Computed values

| formula | symmetry | functional | remark | result |
|---|---|---|---|---|
| Mg13Cu15Be5 | P3m1 | r2SCAN | - | volume 14.1 Å³ per atom |
| (10-12) ReAu11Bi6Sb12Te6 surface | P-3, No. 147 | r2SCAN | perhaps lowered by a distortion | surface energy 0.40 J m-2 |
| TlDy15O23(O2) | P1 | derived from HSE06, and from the study of self-trapping (r²SCAN, with the carrier's self-interaction removed), with any spin-orbit correction | 4f levels left out | theoretical band gap (including any spin-orbit correction) minus the self-trapped hole level depth 1.70 eV |
| Li3CuO2 | Ibam, No. 72 | r2SCAN | - | shear modulus 55 GPa; Young modulus 137 GPa |